Compound; Symmetry; System; Theory; Remark; Result
ScZrSi; P4/nmm; -; vdW-DF3-opt1; -; N(E) within ~0.4 eV of E_F 0.796 states/eV per atom
NiCo2Ge2; P-6m2; Pd_{Ni} defect, 1 in 6; r2SCAN+rVV10; not the ground state; "N(E) within ~0.4 eV of E_F 0.679 states/eV per atom; near-E_F spin polarization -45.04 %; total spin magnetic moment of the cell 15.59 μB; maximum local spin moment 1.426 μB"
TaNb2Si2; P4/mbm; neutral V_{Nb} defect, 30-atom cell; HSE06; -; N(E) within ~0.4 eV of E_F 0.328 states/eV per atom
D022 VAl3; -; Re_{V} defect, 1 in 9; HISS; -; N(E) within ~0.4 eV of E_F 0.150 states/eV per atom